Computed values

Crystal  Symmetry  Case  Functional  Remark  Result
Pb₄SSnTe₄  No. 166  (101̄0) plane strained biaxially by +1%  PET-OMAD-S (machine-learned potential)  -  lowest optical phonon frequency at Γ (imaginary shown as negative) 26.31 cm-1
TeICl  P1  -  DFT (LDA)  -  lowest optical phonon frequency at Γ (imaginary shown as negative) 23.67 cm-1
B₂PSb  No. 160  +1.5% axial strain in the [0001] direction  DFT (r2SCAN)  -  lowest optical phonon frequency at Γ (imaginary shown as negative) 86.56 cm-1; lattice thermal conductivity at 300 K, averaged over x, y and z 105.9 W m⁻¹ K⁻¹; κph(300 K) perpendicular to the c axis 137.9 W m⁻¹ K⁻¹; average lattice thermal conductivity of the isotopically pure crystal at 300 K 126.3 W m⁻¹ K⁻¹
Mo2Si3C5  R3m  -1% uniaxial strain along [0001]  DFT (r2SCAN)  -  lowest optical phonon frequency at Γ (imaginary shown as negative) 78.18 cm-1
BaAuCdGe2  I-4m2  -  PET-OMat-S (machine-learned potential)  -  lowest optical phonon frequency at Γ (imaginary shown as negative) 29.24 cm-1
WMo3Se8  P-6m2  +1.5% uniaxial strain along [11-20], other dimensions held  GFN1-xTB (tight binding)  doubtful: it relaxed to a cell whose proportions differ from the given one's by over 8%  lowest optical phonon frequency at Γ (imaginary shown as negative) 10.95 cm-1
PbSe  P63/mmc  -  DFT-PBEsol  doubtful: differences from other cells or methods may come from unequal k-meshes, smearings or other settings  lowest optical phonon frequency at Γ (imaginary shown as negative) 24.68 cm-1
At₂Cl₂Cs₂Pb  No. 139  at 1.5 GPa  PET-MAD-S 1.6 (machine-learned potential)  -  lowest optical phonon frequency at Γ (imaginary shown as negative) 20.47 cm-1
FeB  Cmcm  +4.5% shear strain between [100] and [001]  DFT (r2SCAN)  -  lowest optical phonon frequency at Γ (imaginary shown as negative) 228.9 cm-1
Sr2Zn3  P-3m1  -  vdW-DF-cx  -  lowest optical phonon frequency at Γ (imaginary shown as negative) 60.27 cm-1
Cd₂Se₃TeZn₂  No. 6  -  DFT (r2SCAN)  -  lowest optical phonon frequency at Γ (imaginary shown as negative) 26.28 cm-1
Al₆Co₃NiTi₂  No. 107  at 3 GPa  PET-OMAD-S (machine-learned potential)  -  lowest optical phonon frequency at Γ (imaginary shown as negative) 153.8 cm-1
Ge₅Si  No. 4  -  PET-OMat-S (machine-learned potential)  -  lowest optical phonon frequency at Γ (imaginary shown as negative) 57.91 cm-1
Ca2YZn3  P4/mmm  -  DFT-PBEsol  -  lowest optical phonon frequency at Γ (imaginary shown as negative) 75.84 cm-1; phonon contribution to the basal-plane electrical resistivity at 300 K 27.68 uOhm cm; e-ph resistivity at 300 K (I ∥ c) 33.49 uOhm cm; dimensionless electron–phonon coupling λel-ph 0.459; mean free path le of conduction electrons at 300 K 4.789 nm
AgCl₄Cu₃  No. 121  -  hybrid DFT (HSE06)  -  lowest optical phonon frequency at Γ (imaginary shown as negative) 35.50 cm-1
Pt8NiPd  P4/m  -  DFT (r2SCAN)  doubtful: the run may have ended in a false, metastable or unconverged electronic or spin state  lowest optical phonon frequency at Γ (imaginary shown as negative) -212.1 cm-1
AlCdGaNa₂Se₈Zn₃  No. 1  -  DFT-PBEsol  -  lowest optical phonon frequency at Γ (imaginary shown as negative) 39.55 cm-1; average ε∞ 6.233; isotropically averaged refractive index n(λ → ∞) 2.497
Cl₆Cs₂GaNa  No. 225  -  DFT-PBEsol  doubtful  lowest optical phonon frequency at Γ (imaginary shown as negative) 47.11 cm-1
MoW3  Immm  on the lattice of TaW3  hybrid DFT (HSE06)  -  lowest optical phonon frequency at Γ (imaginary shown as negative) 119.9 cm-1
CSiSn₈  No. 82  -  DFT-PBEsol  -  lowest optical phonon frequency at Γ (imaginary shown as negative) 47.96 cm-1
L10 AuCu  -  -1% axial strain in the [110] direction  PET-OMat-S (machine-learned potential)  -  lowest optical phonon frequency at Γ (imaginary shown as negative) 141.7 cm-1
Al₄As₃GaN₂  No. 160  -  DFT-PBEsol  -  lowest optical phonon frequency at Γ (imaginary shown as negative) 45.74 cm-1
AgPt₂Zn  No. 47  -  DFT-PBEsol  -  lowest optical phonon frequency at Γ (imaginary shown as negative) 76.07 cm-1
HfNi₄  No. 87  at the lattice parameters of TaNi₄  DFT-PBEsol  -  lowest optical phonon frequency at Γ (imaginary shown as negative) 161.5 cm-1